Within r2SCAN+rVV10, a surface Ir atom (bonded to 9 Ir, and to N and Ti of the adsorbate; 0.2 Å above the adsorbate-free surface's top heavy atom) beside the adsorbed product of the step Ti(NMe2)3* → Ti(NMe2)2* + NMe2* (earlier: Ti(NMe2)4 dissociates at its bond to NMe2) on bare Ir(111) (coverage 0.98 per nm²) (remark: the product may have lower forms) is found to have a length of the shortest iridium–iridium bond of 2.68 Å, a length of the longest iridium–iridium bond of 2.82 Å, an interatomic distance of the Ir-N bond (substrate to adsorbate) of 2.17 Å and an interatomic distance of the Ir-Ti bond (substrate to adsorbate) of 2.74 Å.